Computed values

Compound	Symmetry	Case	Functional	Result
N11Tb6Zr6	No. 162	dilute O dopant	r2SCAN	heat of solution of O on N's site -7.05 eV; heat of solution of O on N's site at saturation -0.26 eV; change of volume by one atom of O on N's site -2.6 Å³
Y2HfN3	Fddd	dilute O solute	r2SCAN	heat of solution of O on N's site -5.89 eV; heat of solution of O on N's site at saturation 0.70 eV; change of volume by one atom of O on N's site -0.8 Å³
Hf5N9Y6	No. 166	dilute O dopant	r2SCAN	heat of solution of O on N's site -6.61 eV; heat of solution of O on N's site at saturation 0.00 eV
HfN5Y4	No. 166	dilute O dopant	r2SCAN	heat of solution of O on N's site -7.08 eV; heat of solution of O on N's site at saturation -0.49 eV; change of volume by one atom of O on N's site -2.3 Å³
Hf2N7Sc6	No. 2	dilute O dopant	r2SCAN	heat of solution of O on N's site -6.33 eV; heat of solution of O on N's site at saturation 0.68 eV; change of volume by one atom of O on N's site -0.6 Å³
Sc5Ti4N7	C2/m	dilute O solute	r2SCAN	heat of solution of O on N's site -6.72 eV; heat of solution of O on N's site at saturation 0.29 eV; change of volume by one atom of O on N's site -1.3 Å³